| crystal | space group | case | method | result |
|---|---|---|---|---|
| YNi2B2C | I4/mmm, no. 139 | - | r2SCAN meta-GGA | mean density of states in a window of roughly ±0.2 eV centred on EF 0.475 states/eV per atom |
| SnPtS4 | - | two-dimensional (2D) nanosheet | DFT (PBEsol) | E_vac − E_VBM 6.25 eV |
| Cs2MnF4 | I4/mmm | at 2 GPa | MACE-MPA-0 (machine-learned potential) | volume 20.0 Å3/atom |
| Cs2NaCoF6 | Fm-3m, no. 225 | uniaxial [111] strain of -1.5% | DFT (PBEsol) | unit-cell parameter a 8.633 Å; ρ 4.768 g/cm^3; average nearest-neighbor distance ⟨dNN⟩ 2.206 Å; shortest Co–X distance (X in the first shell) 1.945 Å; distance from cobalt to the furthest atom in its first coordination sphere 1.945 Å; average transverse strain 0.405 % |